At the vdW-DF2 level, MeCHO adsorbed on bare Ru(0001) (molecular adsorption, coverage 0.99 nm⁻²) (remark: at best metastable, as a reacted form is lower in r2SCAN+rVV10) shows a shortest O-Ru bond length between adsorbate and surface of 2.09 angstrom. At the vdW-DF2 level, O2 adsorbed on bare RuAl(110) (coverage 1.00 per nm², intact) (remark: at best metastable, as a reacted form is lower in r2SCAN+rVV10) shows a shortest O-Ru bond length between adsorbate and surface of 1.97 angstrom.